First-principles data

Q: What does optB88-vdW//r2SCAN+rVV10 give for the reaction Ru(tmm)(CO)3 → Ru(tmm)(CO)2* + CO (Ru(tmm)(CO)3 = tricarbonyl(trimethylenemethane)ruthenium) at a full inhibitor layer of 1,3-diisopropylimidazol-2-ylidene (bound by IiPr + H* → C9H17N2*; 0.7 per nm²) on methylated amorphous SiO2 (a model of SiOCH), with 2.8 Si-CH3 and 1.4 OH per nm² (1.45 nm² cell) (remark: not checked against measurements; one patch of a glass that a learned potential made; the slab may have a lower form)?
A: The ΔE_rxn (separated reactants → adsorbed products) is -0.01 eV and the E(separated products) − E(separated reactants) is 0.20 eV.